crystal	symmetry	system	theory	remark	lattice thermal conductivity at 300 K for a defect concentration of 1 × 10²¹ cm⁻³ [W m-1 K-1]
3C-carborundum	F-43m	Zr_C defect, neutral, Zr relaxed off-center, resembling a vacancy-interstitial pair	r²SCAN + T-matrix and Boltzmann transport	this method missed its lab check; may not be converged in the phonon mesh; rough, as it's largely extrapolated to long waves	46.9